an extra S atom in amorphous Ta2N, in one cell, at the highest saddle of the easiest endless path, with nearby atoms Ta 2.35, Ta 2.40, Ta 2.41, Ta 2.44, Ta 2.60, N 2.68, Ta 2.68 Å away, without zero-point energy / r2SCAN (remark: not checked against measurements; a most stable site has a host atom moved to another place, and a lower one may have been missed; an unconverged hop may be higher; for H in metallic glasses such barriers are mostly above the measured ones; a learned potential made the glass) / activation energy of diffusion 3.47 eV